Computed values

## GeSiO4 (C222_1)
PBEsol results
hole eff. mass (directional harmonic avg.): 2.542 m_e

## Pb2SnTiO6 (P4/mmm)
PBE results
remark: doubtful
hole eff. mass (directional harmonic avg.): 0.507 m_e

## Ge2SiN4 (I-42d), under biaxial strain of +2% in the (001) plane
LDA results
remark: doubtful
hole eff. mass (directional harmonic avg.): 1.459 m_e

## Hf3N2O3 (Cmcm)
PBE results
hole eff. mass (directional harmonic avg.): 0.940 m_e